| crystal | symmetry | case | functional | remark | result |
|---|---|---|---|---|---|
| VRuO4 (vanadium ruthenium oxide) | Cmmm | [001] axis strained uniaxially by -1.2% | r²SCAN | - | DOS(EF) 0.544 states/eV per atom |
| intermetallic TaAl | P4/mmm | [001] axis strained uniaxially by +1% | GGA-PBEsol | without LO-TO splitting | highest optical phonon frequency at Γ 294 cm^-1 |
| Rb2SCl3I3 | R3m | - | GGA-PBE | doubtful: it includes the strain energy of another functional's geometry | E_f -1.15 eV/atom |
| NiZn5O6 (nickel zinc oxide) | P3m1 | +1% (0001) biaxial strain | rigid-ion Morse (force field) | - | volume 11.7 A^3/atom |